## pair of neutral B and Rh atoms in vacuum, lowest electronic state found, classical scattering, repulsive part of the potential, vs. center-of-mass energy
scalar-relativistic PBE0 results
remark: not checked against measurements
cross section for momentum transfer at an energy of 100 eV: 2.25 Å²
cross section for momentum transfer at an energy of 300 eV: 1.34 Å²
cross section for momentum transfer at an energy of 1000 eV: 0.620 Å²
cross section for momentum transfer at an energy of 3000 eV: 0.269 Å²

## pair of neutral Cl and Ba atoms in vacuum, lowest electronic state found, classical scattering, repulsive part of the potential, vs. center-of-mass energy
scalar-relativistic PBE0 results
remark: not checked against measurements
cross section for momentum transfer at an energy of 100 eV: 4.91 Å²
cross section for momentum transfer at an energy of 300 eV: 2.90 Å²
cross section for momentum transfer at an energy of 1000 eV: 1.41 Å²
cross section for momentum transfer at an energy of 3000 eV: 0.680 Å²

## pair of neutral Mg and Os atoms in vacuum, lowest electronic state found, classical scattering, repulsive part of the potential, vs. center-of-mass energy
scalar-relativistic ωB97M-V results
remark: not checked against measurements
cross section for momentum transfer at an energy of 100 eV: 3.77 Å²
cross section for momentum transfer at an energy of 300 eV: 2.29 Å²
cross section for momentum transfer at an energy of 1000 eV: 1.18 Å²
cross section for momentum transfer at an energy of 3000 eV: 0.592 Å²

## an isolated pair of neutral Zr and Lu atoms, lowest electronic state found, classical scattering by the repulsive part of the potential, by centre-of-mass energy
scalar-relativistic Hartree-Fock results
remark: not checked against measurements
cross section for momentum transfer at an energy of 100 eV: 5.02 Å²
cross section for momentum transfer at an energy of 300 eV: 3.21 Å²
cross section for momentum transfer at an energy of 1000 eV: 1.83 Å²
cross section for momentum transfer at an energy of 3000 eV: 1.02 Å²

## pair of neutral Pd and Hg atoms in vacuum, lowest electronic state found, classical scattering, repulsive part of the potential, vs. center-of-mass energy
scalar-relativistic LDA results
remark: not checked against measurements
cross section for momentum transfer at an energy of 100 eV: 5.58 Å²
cross section for momentum transfer at an energy of 300 eV: 3.66 Å²
cross section for momentum transfer at an energy of 1000 eV: 2.11 Å²
cross section for momentum transfer at an energy of 3000 eV: 1.19 Å²

## pair of neutral Te and Cs atoms in vacuum, lowest electronic state found, classical scattering, repulsive part of the potential, vs. center-of-mass energy
scalar-relativistic PBE0 results
remark: not checked against measurements
cross section for momentum transfer at an energy of 100 eV: 6.48 Å²
cross section for momentum transfer at an energy of 300 eV: 3.98 Å²
cross section for momentum transfer at an energy of 1000 eV: 2.18 Å²
cross section for momentum transfer at an energy of 3000 eV: 1.15 Å²

## an isolated pair of neutral Na and Nb atoms, lowest electronic state found, classical scattering by the repulsive part of the potential, by centre-of-mass energy
scalar-relativistic MP2 results
remark: not checked against measurements; less sure, as one determinant describes the pair poorly
cross section for momentum transfer at an energy of 100 eV: 3.44 Å²
cross section for momentum transfer at an energy of 300 eV: 1.90 Å²
cross section for momentum transfer at an energy of 1000 eV: 0.948 Å²
cross section for momentum transfer at an energy of 3000 eV: 0.441 Å²

## pair of neutral Ti and Ge atoms in vacuum, lowest electronic state found, classical scattering, repulsive part of the potential, vs. center-of-mass energy
scalar-relativistic Hartree-Fock results
remark: not checked against measurements
cross section for momentum transfer at an energy of 100 eV: 3.82 Å²
cross section for momentum transfer at an energy of 300 eV: 2.26 Å²
cross section for momentum transfer at an energy of 1000 eV: 1.12 Å²
cross section for momentum transfer at an energy of 3000 eV: 0.567 Å²

## pair of neutral Re and Hg atoms in vacuum, lowest electronic state found, classical scattering, repulsive part of the potential, vs. center-of-mass energy
scalar-relativistic LDA results
remark: not checked against measurements
cross section for momentum transfer at an energy of 100 eV: 5.71 Å²
cross section for momentum transfer at an energy of 300 eV: 3.77 Å²
cross section for momentum transfer at an energy of 1000 eV: 2.26 Å²
cross section for momentum transfer at an energy of 3000 eV: 1.33 Å²

## pair of neutral N and Ca atoms in vacuum, lowest electronic state found, classical scattering, repulsive part of the potential, vs. center-of-mass energy
scalar-relativistic CCSD(T) results
remark: not checked against measurements; less sure, as one determinant describes the pair poorly; the basis may hold a barely bound electron too tightly
cross section for momentum transfer at an energy of 300 eV: 1.18 Å²
cross section for momentum transfer at an energy of 1000 eV: 0.512 Å²
cross section for momentum transfer at an energy of 3000 eV: 0.202 Å²

## an isolated pair of neutral Rb and Ru atoms, lowest electronic state found, classical scattering by the repulsive part of the potential, by centre-of-mass energy
scalar-relativistic MP2 results
remark: not checked against measurements
cross section for momentum transfer at an energy of 100 eV: 4.64 Å²
cross section for momentum transfer at an energy of 300 eV: 3.01 Å²
cross section for momentum transfer at an energy of 1000 eV: 1.68 Å²
cross section for momentum transfer at an energy of 3000 eV: 0.873 Å²

## an isolated pair of neutral Na and Cs atoms, lowest electronic state found, classical scattering by the repulsive part of the potential, by centre-of-mass energy
scalar-relativistic ωB97M-V results
remark: not checked against measurements
cross section for momentum transfer at an energy of 100 eV: 3.97 Å²
cross section for momentum transfer at an energy of 300 eV: 2.27 Å²
cross section for momentum transfer at an energy of 1000 eV: 1.14 Å²